{"formula": "a-SiO2 (4.1 OH/nm²)", "case": "O atom (bonded to C and Al, and to Si of the surface) of intact adsorbed AlMe2(OiPr), surface concentration Γ = 0.69 nm⁻²", "xc": "r2SCAN ΔSCF on r2SCAN+rVV10 geometries", "remark": "not checked against measurements; one small patch, and a learned potential made the glass; the surface is metastable, as it has a lower form; at best metastable, as a reacted form is lower", "BE(O 1s) − BE(O 1s of O bonded to C and Al in AlMe2(OiPr) gas) [eV]": 1.90, "initial-state part of the O 1s shift (relative to O bonded to C and Al in gaseous AlMe2(OiPr)) [eV]": 2.62, "final-state (screening) part of the O 1s shift (relative to O bonded to C and Al in gaseous AlMe2(OiPr)) [eV]": -0.72}
{"formula": "non-crystalline Ga-Zn oxide of metal composition Ga:Zn = 1:1", "case": "O atom (neighbours Ga at 1.82 Å (which has 4 O), Ga at 1.83 Å (4 O), Ga at 2.19 Å (5 O); 2.4 Å from the defect) at interstitial H (charge -1; as H on metal; nearest metals Ga at 1.6 Å, Ga at 2.2 Å, Ga at 3.0 Å, Zn at 3.1 Å and Zn at 3.3 Å)", "xc": "LAK ΔSCF on r2SCAN geometries", "remark": "not checked against measurements; a learned potential made the glass; usually not the lowest form at this charge; without the cell's charged background, about 0.2 eV higher per unit of positive charge", "ΔE_B(O 1s) with respect to the pristine-film O average [eV]": -0.21}
{"formula": "monoclinic ZnGaInO4", "sg": "P2/m", "case": "Al_Ga–Mg_Zn center, Ga and Zn ordered in rows, charge 0, atom: O with 1 Al at 1.80 Å, 1 Mg at 1.97 Å, 1 Zn at 1.98 Å and 1 Ga at 2.19 Å, 1.8 Å from the defect", "xc": "r2SCAN ΔSCF", "remark": "such values missed their lab check", "ΔE_B(O 1s) relative to the same site in the perfect lattice [eV]": -0.16, "O 1s binding energy minus its site-averaged value in the defect-free lattice [eV]": -0.09, "initial-state term of ΔE_B(O 1s) (defective minus perfect crystal, same site) [eV]": -0.55, "final-state term of the O 1s CLS (referenced to the equivalent site in the defect-free bulk) [eV]": 0.39}
{"formula": "amorphous mixed oxide of indium, gallium and zinc in the atomic proportions 5:1:6", "case": "O atom (neighbours Zn at 1.96 Å (which has 4 O), Zn at 2.02 Å (4 O), In at 2.09 Å (4 O), Zn at 2.10 Å (4 O); 2.3 Å from the defect) at an O vacancy (charge 0; the missing O was bonded to 2 In and 2 Zn; nearest metals Zn at 2.1 Å, In at 2.3 Å, Zn at 2.3 Å, In at 2.5 Å and Zn at 2.9 Å)", "xc": "LAK ΔSCF on r2SCAN geometries", "remark": "not checked against measurements; a learned potential made the glass; it may ionize in a larger cell", "ΔE_B(O 1s) with respect to the pristine-film O average [eV]": 0.07}